DFT results

anatase HfO2 (I41/amd) by GGA-PBE (remark: doubtful: it includes the strain energy of another functional's geometry) => ΔE vs. fluorite phase -69.74 meV atom⁻¹